Computed values

Within r²SCAN + SOC, p-type conduction in Rb2OHBr (space group No. 11) (remark: The holes are so heavy that they may hop rather than move in bands, which the calculation assumes) is found to have a Seebeck coefficient at 300 K (doping 1e+18 per cm³) of 853 μV/K, a Seebeck coefficient at 300 K (doping 1e+19 per cm³) of 654 μV/K, a Seebeck coefficient at 300 K (doping 1e+20 per cm³) of 456 μV/K and a Seebeck coefficient at 300 K (doping 1e+21 per cm³) of 257 μV/K.